AlBN2 (Cm) by PBEsol -> energy of mixing from BN and AlN in the P63mc structure 333.0 meV/atom